Sr2Ge2Bi [P4/mbm], (110) surface by RPBE → adsorption energy of whole N2 in RPBE -0.12 eV
lanthanum aluminum germanide La2AlGe2 [#15], (20-1) face by RPBE → adsorption energy of whole N2 in RPBE -0.41 eV